{"formula": "α-cristobalite SiO2(101) with 4.9 single silanols per nm²", "case": "band of the antisymmetric C-H stretch of CH3 bonded to Si (4 modes per cell) at the reacting site after the step O-H* + SiMe3Cl → O-SiMe2Cl* + CH4, 1.6 nm² cell", "xc": "r²SCAN+rVV10", "remark": "not checked against measurements; the product may have lower forms", "IR intensity per cell with the field normal to the surface [km/mol]": 4.6}
{"formula": "Si(001)-2×1 with adsorbed H on all spectator sites", "case": "band of the Si-H stretch of SiH bonded to Ge and two Si (one mode per cell) at the reacting site after the step Cl* + H* → HCl(g) (with one atom from each of two neighbouring top atoms that aren't dimerised (SiH-Cl and GeH-H); each site atom also has an outer H), 2.4 nm² cell", "xc": "rev-vdW-DF2", "remark": "not checked against measurements; the product may have lower forms", "IR intensity per cell with the field normal to the surface [km/mol]": 18}
{"formula": "β-Si3N4(0001) with 6.0 NH2/nm² and 6.0 NH/nm²", "case": "band of the antisymmetric deformation of CH3 bonded to C (mixed with the umbrella of CH3 bonded to O; antisymmetric deformation of CH3 bonded to O; 5 modes per cell) at the reacting site after the step N-H* + Hf(MeCp)2Me(OMe) → N-Hf(MeCp)2(OMe)* + CH4, 1.5 nm² cell", "xc": "rev-vdW-DF2", "remark": "not checked against measurements; the product may have lower forms", "IR intensity per cell with the field normal to the surface [km/mol]": 9.2}